Simulation summary

At the LAK ΔSCF on r2SCAN geometries level, an O atom (neighbours In at 2.03 Å (which has 5 O), In at 2.12 Å (5 O), In at 2.17 Å (5 O); 2.7 Å from the defect) at an O vacancy (charge 0; the missing O was bonded to 3 In; nearest metals In at 1.7 Å, In at 2.1 Å, In at 2.5 Å, In at 3.1 Å and In at 3.1 Å) in amorphous In-Ga-Zn oxide (In:Ga:Zn = 4:1:1) (remark: not checked against measurements; a learned potential made the glass; it may ionize in a larger cell) shows an O 1s core-level binding energy shift relative to the O average in the defect-free film of -0.48 eV.
According to r2SCAN, an O atom (bonded to 1 In and 3 Zn; 3.00 Å from the defect) at interstitial H (charge -1; as H on metal; nearest metals In at 1.8 Å, Zn at 1.8 Å, Zn at 2.8 Å, Zn at 2.9 Å and Zn at 3.0 Å) in non-crystalline In-Zn oxide of metal composition In:Zn = 1:5 (remark: not checked against measurements; a learned potential made the glass; usually not the lowest form at this charge; without the cell's charged background, about 0.2 eV higher per unit of positive charge; with the core hole its sign may differ) has an initial-state O 1s core-level binding energy shift relative to the O average in the defect-free film of 0.09 eV and an O 1s binding energy shift in the initial-state approximation, relative to the same atom without the defect of 0.00 eV.